Calculated properties

Crystal & Functional & Remark & d$_{TS}$(Mo-H), breaking bond [Å] & abs(ν$_{imag}$) at the TS, rigid slab [cm-1] & net adsorbate charge at the transition state from Bader analysis [e] & ΔE$_{ZPE}$‡ for the forward reaction [eV] \\
\hline
reaction MoH2Cp2* → MoHCp2* + H* on Mo(111) & rev-vdW-DF2 & it probably has a faster way to split & 2.25 & 363 & -1.53 & -0.05 \\
MoH* dissociation to Mo* and H* on the Si-terminated Mo$_3$Si(110) surface & rev-vdW-DF2 & - & 3.60 & 290 & -0.44 & -0.04 \\